First-principles data

PBE0-D3(BJ)/SMD//B3LYP-D4 gives Si nitride Si-N bond cleavage by H2PO4⁻ (Si(NH2)F2-N(SiH3)2 cluster, aqueous phase) (3 further explicit waters, etchant at 1 mol/L, associative path) (remark: this method missed its lab check; in ωB97M-V/SMD it lies below a neighboring minimum, so is no barrier from that side) a relative Gibbs energy of TS4 (hydrogen transfer, 25 °C, separated reactants taken as zero) of -34.7 kJ mol⁻¹.
LC-ωPBE-D3(BJ)/SMD//B3LYP-D4 gives the aqueous cleavage of the Si-Si bond of SiF3-SiF3 (a cluster model of silicon) by F⁻ (3 further explicit waters, etchant at 1 mol/L, associative path) (remark: this method missed its lab check; in ωB97M-V/SMD it lies below a neighboring minimum, so is no barrier from that side) a relative Gibbs energy of TS4 (hydrogen transfer, 25 °C, separated reactants taken as zero) of -34.4 kJ mol⁻¹ and a Gibbs energy of the fifth transition state relative to the separated reactants (Si-O forms and 2 H transfers, 25 °C) of -32.4 kJ/mol.
ωB97M-V/C-PCM//B3LYP-D4 gives H3PO4-mediated Si–N bond scission by water at the SiF2-NH unit of the SiF2NH(SiH2NH) ring (silicon nitride cluster model, aqueous phase) (3 further explicit waters, etchant at 1 mol/L, associative path) (remark: this method missed its lab check; in ωB97M-V/SMD it lies below a neighboring minimum, so is no barrier from that side) a relative Gibbs energy of TS4 (hydrogen transfer, 25 °C, separated reactants taken as zero) of -30.5 kJ mol⁻¹.
r2SCAN-D4/SMD//B3LYP-D4 predicts that the Zn(OH)(H2O)2-TeH + Br2 reaction in water (Zn–Te bond oxidation, cluster model of ZnTe) (3 further explicit waters, etchant at 1 mol/L, multistep oxidation) (remark: this method missed its lab check; the vibrations don't confirm a saddle; includes the metal's uptake of water; the metal may hold too few waters) has a Gibbs energy of the fourth transition state relative to the separated reactants (Zn-Br forms and Zn-Te breaks, 25 °C) of -167.7 kJ/mol.
r2SCAN-D4/SMD//B3LYP-D4 predicts that the Si–N scission of a water-solvated silicon nitride cluster (Si(NH2)F2-NHSiH3) by H3PO4 in combination with the H3O⁺ cation (3 further explicit waters, etchant at 1 mol/L, its parts already together, associative path) (remark: this method missed its lab check; in ωB97M-V/SMD it lies below a neighboring minimum, so is no barrier from that side) has a relative Gibbs energy of TS4 (hydrogen transfer, 25 °C, separated reactants taken as zero) of -80.2 kJ mol⁻¹.
ωB97M-V/C-PCM//B3LYP-D4 gives the aqueous cleavage of the Ge-N bond of GeF3-NHGe(OH)3 (a cluster model of the oxidised surface of a nitride of Ge) by HF2⁻ (3 further explicit waters, etchant at 1 mol/L, associative path) (remark: this method missed its lab check) a Gibbs free energy of TS4 relative to the separated reactants (Ge-F formation, H transfer) at 25 °C of -26.4 kJ mol⁻¹, a free energy ΔG of the fourth reaction intermediate referenced to infinitely separated reactants (adduct, 25 °C) of -88.6 kJ mol⁻¹, a Gibbs energy at 25 °C of transition state 5 (2 hydrogen transfers) with respect to the infinitely separated reactants of -67.2 kJ mol⁻¹, a G_rel of the 5th intermediate (adduct, T = 25 °C, referenced to separated reactants) of -91.1 kJ mol⁻¹, a Gibbs energy of the sixth transition state relative to the separated reactants (Ge-N breaks and H transfer, 25 °C) of -51.2 kJ/mol and a G(product complex) − G(separated reactants) at 25 °C of -111.7 kJ mol⁻¹.
ωB97M-V/SMD//B3LYP-D4 gives ethylenediamine-mediated hydrolysis of the Si–O linkage in the SiO2 model compound Si(OSiH3)3-OH under aqueous conditions (3 further explicit waters, etchant at 1 mol/L, associative path) (remark: this method missed its lab check) a free energy of the fourth transition state (Si–O bond breaking with hydrogen transfer) with respect to the isolated reactants at 25 °C of 45.7 kJ mol⁻¹ and a G(product complex) − G(separated reactants) at 25 °C of 3.9 kJ mol⁻¹.
ωB97M-V/C-PCM//B3LYP-D4 gives hydrolysis of Si(NH2)3–NHBH2 (a cluster mimicking SiBN) at the Si–N bond promoted by H3PO4(aq) (3 further explicit waters, etchant at 1 mol/L, associative path) (remark: this method missed its lab check) a Gibbs free energy of TS4 relative to the separated reactants (Si-O formation, H transfer) at 25 °C of 6.0 kJ mol⁻¹, a free energy ΔG of the fourth reaction intermediate referenced to infinitely separated reactants (adduct, 25 °C) of -76.7 kJ mol⁻¹, a Gibbs energy of the hydrogen-transfer transition state TS5 referenced to infinitely separated reactants at 25 °C of 18.7 kJ mol⁻¹, a G_rel of the 5th intermediate (adduct, T = 25 °C, referenced to separated reactants) of 14.8 kJ mol⁻¹, a free-energy change at 25 °C on going from the separated reactants to the sixth transition state (cleavage of the Si-N bond) of 26.4 kJ mol⁻¹ and a G(product complex) − G(separated reactants) at 25 °C of -107.3 kJ mol⁻¹.
ωB97M-V/SMD//B3LYP-D4 gives Si nitride Si-N bond cleavage by H2F3⁻ (Si(NH2)F2-N(SiH3)2 cluster, aqueous phase) (3 further explicit waters, etchant at 1 mol/L, associative path) (remark: this method missed its lab check) a relative Gibbs energy of TS4 (2 H transfers, 25 °C, separated reactants taken as zero) of -55.4 kJ mol⁻¹, a free energy ΔG of the fourth reaction intermediate referenced to infinitely separated reactants (adduct, 25 °C) of -96.5 kJ mol⁻¹, a G_rel of the 5th TS (Si-N bond scission, T = 25 °C, referenced to separated reactants) of -66.5 kJ mol⁻¹ and a G(product complex) − G(separated reactants) at 25 °C of -144.4 kJ mol⁻¹.
ωB97M-V/SMD//B3LYP-D4 predicts that the aqueous cleavage of the Ge-O bond of Ge(OH)3-OGe(OH)3 (a cluster model of GeO2) by oxalic acid (3 further explicit waters, etchant at 1 mol/L, associative path) (remark: this method missed its lab check) has a relative Gibbs energy of TS4 (hydrogen transfer, 25 °C, separated reactants taken as zero) of 13.1 kJ mol⁻¹, a free energy ΔG of the fourth reaction intermediate referenced to infinitely separated reactants (adduct, 25 °C) of 7.7 kJ mol⁻¹, a Gibbs energy at 25 °C of transition state 5 (2 hydrogen transfers) with respect to the infinitely separated reactants of 26.2 kJ mol⁻¹, a G_rel of the 5th intermediate (adduct, T = 25 °C, referenced to separated reactants) of 17.7 kJ mol⁻¹ and a G(product complex) − G(separated reactants) at 25 °C of 7.7 kJ mol⁻¹.
ωB97M-V/C-PCM//B3LYP-D4 predicts that the AlCl2(H2O)-AsH2 + H2O2 reaction in water (Al–As bond oxidation, cluster model of AlAs) (3 further explicit waters, etchant at 1 mol/L, multistep oxidation) (remark: this method missed its lab check; probably too high, as this functional overestimates saddles with a long O-O bond; includes the metal's uptake of water; the metal may hold too few waters) has a Gibbs energy of the fourth transition state relative to the separated reactants (As-O forms, Al-As breaks and O-O breaks, 25 °C) of 22.3 kJ/mol.
r2SCAN-D4/SMD//B3LYP-D4 predicts that the Ge–N hydrolysis step in wet etching of surface-oxidized germanium nitride by pure water (GeF3-NH2 cluster) (3 further explicit waters, in pure water, associative path) (remark: this method missed its lab check) has a relative Gibbs energy of TS4 (Ge-O bond forming, 25 °C, separated reactants = 0) of -53.8 kJ mol⁻¹, a free energy ΔG of the fourth reaction intermediate referenced to infinitely separated reactants (adduct, 25 °C) of -92.7 kJ mol⁻¹, a relative free energy of transition state 5 from the separated reactants, Ge–N dissociation and H transfer, 25 °C of -16.6 kJ mol⁻¹ and a G(product complex) − G(separated reactants) at 25 °C of -96.8 kJ mol⁻¹.
PBE0-D3(BJ)/SMD//B3LYP-D4 gives aqueous-phase B–N bond cleavage of B(NH2)2–NHB(NH2)2 via acid hydrolysis with the H3O⁺ cation (cluster model of boron nitride) (3 further explicit waters, etchant at 1 mol/L, associative path) (remark: this method missed its lab check; in ωB97M-V/SMD it lies below a neighboring minimum, so is no barrier from that side) a relative Gibbs energy of TS4 (hydrogen transfer, 25 °C, separated reactants taken as zero) of -36.2 kJ mol⁻¹ and a Gibbs energy of the hydrogen-transfer transition state TS5 referenced to infinitely separated reactants at 25 °C of -38.7 kJ mol⁻¹.